Simulation summary

Ag5Cu2 (space group I4/mmm), neutral Ag vacancy (V_Ag) (site 3 of 3), 35-atom cell / vdW-DF-cx / density of states within about 0.4 eV of the Fermi level: 0.271 states/eV per atom
Cr2Hf2C3 (space group P-1), Mo substitutional on Cr (Mo_Cr), 1 in 10 / PBEsol / lattice constant a: 3.085 Å / lattice constant b: 5.202 Å / lattice constant c: 5.559 Å / mean distance from the doped site to its 4 nearest neighbours: 2.055 Å / change in volume per atom: 1.243 %
Cd4Zn2S5Te (space group Cm), neutral Cd vacancy (site 2 of 4), 24-atom cell, from the pure elements / vdW-DF2 (remark: doubtful: it includes the strain energy of another functional's geometry) / formation energy: 2.75 eV
ordered Mg0.625Zn0.375O (space group I4/mmm) / r2SCAN / lattice constant a: 5.984 Å / lattice constant c: 8.457 Å
CaGeN (space group P4/nmm), neutral Ge vacancy, 24-atom cell, from the pure elements / PBEsol / formation energy: 1.94 eV
MgCd3Zn2S6(10-10) (space group P31m), 12.0 Å film / HSE06 / ionization potential: 6.81 eV
Pd2OCl2 (space group I41/amd) / PBEsol+DMFT / largest lasting moment of a d shell in the paramagnet: 0.000 μB / largest instantaneous moment of a d shell: 0.826 μB
ordered Mg0.75Cd0.125Zn0.125O (space group C2/m) / PBEsol / shear modulus (Hill average): 92.65 GPa / Young's modulus (Hill average): 232.3 GPa / Poisson's ratio (Hill average): 0.254